P at the Σ5 (001) twist grain boundary in fcc Ir, one solute atom per 0.74 nm²; GGA-PBEsol (remark: only its sign in r2SCAN was checked against measurements); ΔW_sep per solute atom (Rice-Wang), solute at the most stable site of either fracture surface, negative for embrittlement -2.67 eV
Mg impurity at the fcc-Cu Σ13(320)[001] STGB, area per solute atom of 0.69 nm²; RPBE (remark: only its sign in r2SCAN was checked against measurements); change in Griffith work of interfacial separation per solute atom (Rice-Wang, negative if embrittling), solute kept at the site where cleavage finds it 0.07 eV
substitutional Cl on the Sc site at the Σ5 (210)[001] symmetric tilt grain boundary in L1₂-ordered Al3Sc, area per solute atom of 1.12 nm²; r2SCAN meta-GGA (remark: not checked against measurements); change in Griffith work of interfacial separation per solute atom (Rice-Wang, negative if embrittling), solute kept at the site where cleavage finds it -2.51 eV; solute-induced change in work of separation, without solute migration to a more stable surface site -0.36 J/m^2; free-surface segregation energy ΔE_seg^FS in Al3Sc, relative to the solute on a substitutional bulk site, with the solute where cleavage leaves it (negative = segregation favored) -3.83 eV
Cl at the coincidence interface of Cu(111) with Al-terminated wurtzite AlN(0001), one solute atom per 0.72 nm², matched at 13:9 surface cells, rotated by 13.9°, AlN strained by -2.2% and -2.2%; RPBE (remark: the same calculation in r2SCAN missed its lab check; an idealized interface, with no sites tried inside the AlN; the conductor would break within itself first; includes a transfer of charge that parted faces wouldn't have); Rice-Wang change in cleavage work per impurity atom (negative when embrittling), impurity left on the AlN side of the cleaved interface -3.46 eV
Hf at the Cu(111)/TiN(111) coincidence interface with N-terminated TiN, 1 solute per 0.66 nm², 4:3 surface unit cell match, twist angle 30°, TiN strain -2.4% and -2.4%; GGA-PBEsol (remark: the same calculation in r2SCAN missed its lab check; an idealized interface, with no sites tried inside the TiN; the two sides sheared, so it depends on the coverage); Rice-Wang change in cleavage work per impurity atom (negative when embrittling), impurity left on the TiN side of the cleaved interface -1.76 eV
O at the symmetric Σ17 [001] tilt grain boundary with (530) boundary plane in bcc Mo, area per solute atom of 0.87 nm²; RPBE (remark: only its sign in r2SCAN was checked against measurements); change in Griffith work of interfacial separation per solute atom (Rice-Wang, negative if embrittling), solute kept at the site where cleavage finds it -2.13 eV
O-doped Σ13 (31-40)[0001] symmetric tilt grain boundary in hcp Ru, area per solute atom of 0.83 nm²; r2SCAN meta-GGA (remark: only its sign was checked against measurements; the host has moments that may be an artifact); ΔW_sep per solute atom (Rice-Wang), solute at the most stable site of either fracture surface, negative for embrittlement -2.25 eV; W_sep(segregated) − W_sep(clean), solute at the lowest-energy site on either fracture surface -0.43 J/m^2
interstitial O at the coincidence interface of Pnma NiSi(010) with two sheets of graphene, one solute in every 1.13 nm², 4:21 surface cells coincident, 12.6° twist, graphene lattice strained by 2.4% and 1%; r2SCAN+rVV10 (remark: the same calculation in r2SCAN missed its lab check; an idealized interface, with no sites tried inside the graphene); Rice-Wang change in cleavage work per impurity atom (negative when embrittling), impurity left on the NiSi side of the cleaved interface -0.18 eV; change in work of separation per unit area, solute on the NiSi fracture surface -0.03 J/m^2
W at the Ru/TiN coincidence phase boundary, (0001) plane of Ru against the N-terminated (111) plane of TiN, 1 solute per 1.01 nm², 16:13 surface unit cell match, twist angle 13.9°, TiN strain 0.3% and 0.3%; RPBE (remark: the same calculation in r2SCAN missed its lab check; an idealized interface, with no sites tried inside the TiN); change in ideal work of separation per segregant atom, Rice-Wang thermodynamic model, segregant on the Ru fracture surface (negative if embrittling) 0.47 eV
cobalt at the coincidence-site-lattice interface between copper (111) and tantalum-terminated rock-salt TaN(111), 1 solute per 0.72 nm², 13:9 surface unit cell match, twist angle 13.9°, TaN strain -2.3% and -2.3%; r2SCAN meta-GGA (remark: this method missed its lab check; an idealized interface, with no sites tried inside the TaN; the partner has distorted; the conductor would break within itself first); Rice-Wang change in cleavage work per impurity atom (negative when embrittling), impurity left on the TaN side of the cleaved interface -0.15 eV; change in work of separation per unit area, solute on the TaN fracture surface -0.03 J/m^2
S replacing Al at the (101)[010] STGB in θ-CuAl2, area per solute atom of 0.92 nm²; r2SCAN meta-GGA (remark: not checked against measurements; a lower structure of the clean boundary exists); ΔW_sep per solute atom (Rice-Wang), solute at the most stable site of either fracture surface, negative for embrittlement -0.85 eV; W_sep(segregated) − W_sep(clean), solute at the lowest-energy site on either fracture surface -0.15 J/m^2; surface segregation energy from a substitutional site in bulk CuAl2, solute at its most stable site on either fracture surface (negative if bound) -1.31 eV
interstitial N at the metastable form of the coincidence interface of Al-terminated θ-CuAl2(001) with N-terminated WC-type TaN(0001), 1 solute per 1.08 nm², 3:15 surface unit cell match, twist angle 15°, TaN strain 0.1% and -3.7%; r2SCAN meta-GGA (remark: this method missed its lab check; an idealized interface, with no sites tried inside the TaN; the clean interface may be only metastable; a lower structure may exist; the fracture surfaces are metastable; the conductor would break within itself first); Rice-Wang change in cleavage work per impurity atom (negative when embrittling), impurity left on the CuAl2 side of the cleaved interface -0.02 eV; change in work of separation per unit area, solute on the CuAl2 fracture surface 0.00 J/m^2
carbon solute at the Σ3[1-10](111) symmetrical tilt grain boundary in body-centered cubic niobium, area per solute atom of 0.76 nm²; GGA-PBEsol (remark: only its sign in r2SCAN was checked against measurements; a lower structure of the clean boundary exists); ΔW_sep per solute atom (Rice-Wang), solute at the most stable site of either fracture surface, negative for embrittlement 0.60 eV
C at the coincidence interface of Rh(111) with two sheets of graphene, one solute atom per 0.81 nm², matched at 13:16 surface cells, rotated by 13.9°, graphene strained by -1.6% and -1.6%; r2SCAN+rVV10 (remark: the same calculation in r2SCAN missed its lab check; an idealized interface, with no sites tried inside the graphene; the host has moments that may be an artifact; may not be fully relaxed); change in ideal work of separation per segregant atom, Rice-Wang thermodynamic model, segregant on the Rh fracture surface (negative if embrittling) -0.30 eV; change in work of separation per unit area (solute on the Rh fracture surface) -0.06 J/m^2
Ni-substituting S at the [001] symmetric tilt Σ5 (210) grain boundary in CsCl-type NiAl, area per solute atom of 0.73 nm²; GGA-PBEsol (remark: not checked against measurements); change in Griffith work of interfacial separation per solute atom (Rice-Wang, negative if embrittling), solute kept at the site where cleavage finds it -2.38 eV
Si at the Al(111)/TiN(111) coincidence interface with Ti-terminated TiN, 1 solute per 0.90 nm², 13:12 surface unit cell match, twist angle 16.1°, TiN strain -1.7% and -1.7%; GGA-PBEsol (remark: the same calculation in r2SCAN missed its lab check; an idealized interface, with no sites tried inside the TiN; the fracture surfaces are metastable; the conductor would break within itself first); Rice-Wang change in cleavage work per impurity atom (negative when embrittling), impurity left on the TiN side of the cleaved interface -0.27 eV
Cl segregant at the O-terminated Cu(111)/SiO2(0001) coincidence interface (SiO2 as α-quartz), 1 solute per 0.66 nm², 4:1 surface unit cell match, twist angle 0°, SiO2 strain 2.8% and 2.8%; RPBE (remark: the same calculation in r2SCAN missed its lab check; an idealized interface, with no sites tried inside the SiO2; the conductor would break within itself first; the bare oxygen-rich face may have a lower form); change in ideal work of separation per segregant atom, Rice-Wang thermodynamic model, segregant on the Cu fracture surface (negative if embrittling) -2.72 eV
S at the coincidence interface of Rh(111) with Al-terminated α-Al2O3(0001), one solute atom per 0.75 nm², matched at 3:1 surface cells, rotated by 30°, Al2O3 strained by -2.2% and -2.2%; RPBE (remark: the same calculation in r2SCAN missed its lab check; an idealized interface, with no sites tried inside the Al2O3; the cell's two interfaces act on each other across the thin layer); change in ideal work of separation per segregant atom, Rice-Wang thermodynamic model, segregant on the Rh fracture surface (negative if embrittling) -2.18 eV
S substituting for Co at the coincidence interface of Si-terminated CoSi2(111) with Ta-terminated WC-type TaN(0001), 1 solute per 0.86 nm², 7:12 surface unit cell match, twist angle 10.9°, TaN strain -2.2% and -2.2%; RPBE (remark: the same calculation in r2SCAN missed its lab check; an idealized interface, with no sites tried inside the TaN; the conductor would break within itself first); Rice-Wang change in cleavage work per impurity atom (negative when embrittling), impurity left on the TaN side of the cleaved interface -3.84 eV
interstitial H at the coincidence interface of B20 CoSi(001) with Ti(0001), one solute atom per 1.15 nm², matched at 6:15 surface cells, rotated by 0°, Ti strained by 3.4% and -0.5%; GGA-PBEsol (remark: the same calculation in r2SCAN missed its lab check; an idealized interface, with no sites tried inside the Ti; the partner has distorted; the interface was relaxed in a higher electronic state; the conductor would break within itself first); change in ideal work of separation per segregant atom, Rice-Wang thermodynamic model, segregant on the Ti fracture surface (negative if embrittling) -0.41 eV
interstitial C atom at the Σ5 (310)[001] symmetric tilt boundary of fluorite-structured NiSi2, area per solute atom of 0.92 nm²; RPBE (remark: not checked against measurements; the fracture surfaces are metastable; the cut leaves faces that lie above the crystal's plain ones); ΔW_sep per solute atom (Rice-Wang), solute at the most stable site of either fracture surface, negative for embrittlement -0.11 eV
Si substituting for Al at the coincidence interface of Al3Sc(111) with Ta-terminated WC-type TaN(0001), one solute atom per 0.87 nm², matched at 1:4 surface cells, rotated by 0°, TaN strained by -1.6% and -1.6%; GGA-PBEsol (remark: the same calculation in r2SCAN missed its lab check; an idealized interface, with no sites tried inside the TaN; the conductor would break within itself first); Rice-Wang change in cleavage work per impurity atom (negative when embrittling), impurity left on the Al3Sc side of the cleaved interface -0.18 eV
Ag segregated to the coincidence interface between Cu(111) and C-terminated 3C-SiC(-1-1-1), 1 solute per 0.72 nm², 13:9 surface unit cell match, twist angle 13.9°, SiC strain -1.4% and -1.4%; RPBE (remark: the same calculation in r2SCAN missed its lab check; an idealized interface, with no sites tried inside the SiC); change in ideal work of separation per segregant atom, Rice-Wang thermodynamic model, segregant on the Cu fracture surface (negative if embrittling) -0.42 eV
B substituting for Si at the (211) twin boundary in C11b WSi2, one solute atom per 0.85 nm²; RPBE (remark: not checked against measurements); ΔW_sep per solute atom (Rice-Wang), solute at the most stable site of either fracture surface, negative for embrittlement 0.91 eV